Calculated properties

Within r2SCAN, Bi impurity at the fcc Cu Σ9[1-10](111)/(-1-15) asymmetric tilt grain boundary (one solute atom per 1.00 nm²) (remark: not checked against measurements) is found to have a free-surface segregation energy, ΔE_seg^FS, relative to substitutional solute in bulk Cu, with the solute where cleavage leaves it (negative = segregation favored) of -2.76 eV.